First-principles data

Calculations on DyBiBr6 [C2] with r2SCAN+rVV10 yield a volume of 35 A^3/atom.

With r2SCAN+U shifted to the HSE06 gap, we obtain for Ba3Mn2IrO9 [R-3m] a n⊥c (λ = 589 nm) of 2.50 and a RI at 589 nm (along c) of 3.19.

Calculations on Fr2CrCl5·4H2O [C2/c] with r2SCAN+U yield a VBM offset between the two spin channels of 0.22 eV and an onset of opposite-spin states above the bottom of the conduction band of 0.94 eV.

With r2SCAN+rVV10, we obtain for Ga2AlSb3 [I-4m2] a shortest Ga–Sb distance of 2.65 Å and a shortest Al–Sb distance of 2.66 Å.

Calculations on TlBi2GaO6 [R3] with r2SCAN yield a volume of 14 A^3/atom.

With r2SCAN+U, we obtain for Bi2ZnVO6 [Cm] a Vzz at the Bi nucleus of -38.6 ×10²¹ V/m², an asymmetry parameter η of the Bi EFG tensor of 0.80, an absolute value of the nuclear quadrupole coupling constant of bismuth of 394 MHz, a highest NQR transition frequency for Bi of 62.1 MHz, a Vzz at the Zn nucleus of -5.04 ×10²¹ V/m² and an asymmetry parameter η of the Zn EFG tensor of 0.17.

With r2SCAN+rVV10, we obtain for NaPtCl5 [C2/c] a Vzz at the Na nucleus of -1.03 ×10²¹ V/m², an asymmetry parameter η of the Na EFG tensor of 0.73, an absolute value of the nuclear quadrupole coupling constant of sodium of 2.60 MHz and a highest NQR transition frequency for Na of 1.41 MHz.

With r2SCAN+rVV10, we obtain for ScTe5 [Cmcm] a theoretical electronic band gap of 0.0 eV.

With r2SCAN+U shifted to the HSE06 gap, we obtain for CrWO4 [Cmmm] a real part of the refractive index for E ∥ a at 589 nm of 2.77, a refractive index at 589 nm for light polarized along b of 2.59 and a RI at 589 nm (along c) of 2.63.

Calculations on LiPTeO5 [P-1] with HSE06 yield a theoretical electronic band gap of 5.2 eV.

Calculations on Fe-57 Mossbauer data on C14H12Fe2N2O6 [P2_1/c] with r2SCAN+rVV10 yield a Fe IS vs. α-Fe of -0.20 mm/s, a ΔEQ(Fe) of 1.91 mm/s, a Vzz at the Fe nucleus of 11.2 ×10²¹ V/m² and an asymmetry parameter η of the Fe EFG tensor of 0.38.

Calculations on Ag3Au4Sn2 [P-1] with r2SCAN yield a density of states at the Fermi level with spin-orbit coupling of 0.23 per eV per atom.